DFT results

r²SCAN gives the neutral O vacancy (V$_{\mathrm{O}}$) in Cu$_6$O$_8$Sn [Fm-3m, No. 225] a ΔM$_{tot}$ per vacancy of 0.00 μ_B.

r²SCAN gives AsGePt$_2$Sc$_4$ [Pm, No. 6] a modulus of rigidity of 52 GPa and a modulus of elasticity in tension of 135 GPa.

r²SCAN predicts that MgNZr$_3$ [Pm-3m, No. 221] has a lowest E$_f$ (antisite pair) of 1.29 eV.

PBEsol predicts that the (10-12) surface of InY$_2$ [P6$_3$/mmc, No. 194] has a surface energy γ of 1.18 J/m².

r²SCAN gives the (110) surface of Li2CuSn [F-43m] a surface energy γ of 0.85 J/m².

r²SCAN predicts that BiS$_6$Sc$_3$ [P2$_1$/m, No. 11] has a total magnetic moment per atom of 0.00 μB/atom.

r²SCAN+rVV10 gives RhAs2 [P21/c] a mass density of 8.09 g cm⁻³, a formation energy ΔE$_{cp}$ relative to the most competing phases of -70 meV atom⁻¹ and a cohesive energy E$_c$ of 4.56 eV/atom. In the lab, it shows a density of 8.15 g/cm³ (CoSb2 type, X-ray density, X-ray diffraction).

r²SCAN gives orthorhombic Ge$_5$Y$_3$ a modulus of rigidity of 47 GPa and a modulus of elasticity in tension of 117 GPa.

r²SCAN gives Heusler Cu2HfAl [Fm-3m] a total magnetic moment per atom of 0.00 μB/atom.

r²SCAN gives the (111) surface of Aurivillius-phase strontium bismuth tantalate [Cmc2$_1$, No. 36] a surface energy γ of 0.99 J/m².

r²SCAN predicts that the (001) surface of Ti2FeRu4RhB2 [P2/m] has a surface energy γ of 2.65 J/m².

HSE06 predicts that Sr3In2P4 [Pnnm] has a calculated smallest direct gap of 1.34 eV, a calculated E$_{gap}$ with SO coupling of 1.33 eV, a mass density of 4.21 g cm⁻³ and a formation energy ΔE$_{cp}$ relative to the most competing phases of -15 meV atom⁻¹. As measured, it has a density of 4.28 g/cm³ (orthorhombic, X-ray density).